ZrMoO4 (I41/amd, #141)
functional: PBEsol
net magnetization: 0.33 μB per atom

CePt(110) surface (Cmcm, #63), 3.6 Å thin film
functional: r2SCAN
net magnetization: 0.55 μB per atom

Rb2LiTiCl6 (P-3m1, #164)
functional: HSE06
net magnetization: 0.10 μB per atom

MnRu5Ga4(110) surface (P4/mmm, #123), 8.4 Å thin film
functional: WC
net magnetization: 0.24 μB per atom